O-deficient t-Hf0.5Zr0.5O2 (P42/nmc) with 1.56% of O sites vacant and uncompensated (in-plane cell vectors of the polar phase's (111) plane scaled by -2% biaxial strain, own orientation of lowest energy, one special quasi-random Hf16Zr16O63 cell) was studied in DFT (LDA) (remark: not checked against measurements; the tetragonal cell is distorted, and is tetragonal only on average), where its shortest edge of the pseudocubic cell equals 5.059 Å, its middle edge of the pseudocubic cell equals 5.060 Å and its longest edge of the pseudocubic cell equals 5.176 Å.

Within DFT-PBEsol, tetragonal (P42/nmc) ZrO2 with Sr on 3.12% of the cation sites and W on 3.12% of the cation sites (stress-free, one quasi-random Zr30SrWO64 cell) (remark: not checked against measurements) is found to have a shortest edge of the pseudocubic cell of 5.084 Å, a middle edge of the pseudocubic cell of 5.094 Å and a longest edge of the pseudocubic cell of 5.205 Å.